DFT (r2SCAN) run on AgAl₈ in P3̄m1, no. 164 finished: net magnetic moment = 0.00 μB per atom